Simulation summary

AlN, Ca-H pair (Ca_Al–Hᵢ), charge -1, spin 1/2, about Cs symmetry, nucleus: H with 3 Al at 2.00 to 2.10 Å, 4 N at 2.13 to 2.29 Å and 1 Ca at 2.27 Å, part of the defect and with the most spin by HSE06 (remark: this charge is never the stable one) → isotropic hyperfine constant a of the ¹H nucleus 1066 MHz, axial component b of the ¹H hyperfine tensor (with A∥ = a + 2b) 2.42 MHz, Voronoi spin population of the atom 0.507 electrons, s-orbital spin population in the atom's PAW sphere 0.279 electrons, spin-up minus spin-down p occupation in the atom's PAW sphere 0.001 electrons
cubic Y₂O₃ (space group #206), Ge-H pair (Ge_Y–Hᵢ), charge +1, spin 1/2, on the Y site with 6 O at a mean 2.28 Å, about C1 symmetry, nucleus: H with 1 O at 0.98 Å and 2 Y at 2.58 to 2.73 Å, part of the defect, 2.11 Å from the atom with the most spin by HSE06 (remark: this charge is never the stable one) → isotropic hyperfine constant a of the ¹H nucleus -21.7 MHz, axial component b of the ¹H hyperfine tensor (with A∥ = a + 2b) 24.2 MHz, Voronoi spin population of the atom 0.160 electrons, s-orbital spin population in the atom's PAW sphere -0.004 electrons, spin-up minus spin-down p occupation in the atom's PAW sphere 0.014 electrons
cubic BN, Si-H pair (Si_B–Hᵢ), charge +1, spin 1/2, about C3v symmetry, nucleus: H with 3 B at 1.60 Å, 1 Si at 1.63 Å and 3 N at 1.79 Å, part of the defect and with the most spin by DD-PBE0 on HSE06 geometries (remark: this charge is never the stable one) → isotropic hyperfine constant a of the ¹H nucleus 1223 MHz, axial component b of the ¹H hyperfine tensor (with A∥ = a + 2b) 11.2 MHz, Voronoi spin population of the atom 0.471 electrons
InP, Si-H pair (Si_In–Hᵢ), charge +1, spin 1/2, about C3v symmetry, nucleus: H with 1 P at 1.58 Å and 1 Si at 1.75 Å, part of the defect, 1.58 Å from the atom with the most spin by r2SCAN on HSE06 geometries (remark: this charge is never the stable one) → isotropic hyperfine constant a of the ¹H nucleus -76.7 MHz, axial component b of the ¹H hyperfine tensor (with A∥ = a + 2b) 26.3 MHz, Voronoi spin population of the atom 0.147 electrons
beta-Ga₂O₃, Be-H pair (Be_Ga–Hᵢ), charge +1, spin 1/2, on the Ga site with 4 O at a mean 1.84 Å, about C1 symmetry, nucleus: H with 1 O at 0.97 Å, part of the defect, 3.14 Å from the atom with the most spin by r2SCAN on HSE06 geometries → isotropic hyperfine constant a of the ¹H nucleus -0.79 MHz, axial component b of the ¹H hyperfine tensor (with A∥ = a + 2b) 1.80 MHz, Voronoi spin population of the atom 0.001 electrons
rutile SnO₂ (space group #136), In-H pair (In_Sn–Hᵢ), charge +1, spin 1/2, about C1 symmetry, nucleus: H with 1 O at 0.98 Å, part of the defect, 3.47 Å from the atom with the most spin by PBEsol on HSE06 geometries → isotropic hyperfine constant a of the ¹H nucleus 0.23 MHz, axial component b of the ¹H hyperfine tensor (with A∥ = a + 2b) 0.82 MHz, Voronoi spin population of the atom 0.000 electrons
ordered Hf₀.₅Zr₀.₅O₂ (space group #7), W-H pair (W_Hf–Hᵢ), polar orthorhombic phase, Hf and Zr in alternate (001) planes, charge -2, spin 1/2, about C1 symmetry, nucleus: H with 1 W at 1.71 Å, 1 Zr at 2.16 Å and 1 Hf at 2.21 Å, part of the defect, 1.71 Å from the atom with the most spin by r2SCAN on HSE06 geometries → isotropic hyperfine constant a of the ¹H nucleus -32.6 MHz, axial component b of the ¹H hyperfine tensor (with A∥ = a + 2b) 10.1 MHz, Voronoi spin population of the atom 0.030 electrons
Ge, vacancy-H pair (Vac_Ge–Hᵢ), at the measured lattice, charge -2, spin 1/2, about Cs symmetry, nucleus: H with 1 Ge at 1.55 Å, part of the defect, 2.64 Å from the atom with the most spin by r2SCAN on HSE06 geometries (remark: probably depends on the cell's size; sensitive to the k-mesh) → isotropic hyperfine constant a of the ¹H nucleus -0.41 MHz, axial component b of the ¹H hyperfine tensor (with A∥ = a + 2b) -1.44 MHz, Voronoi spin population of the atom 0.024 electrons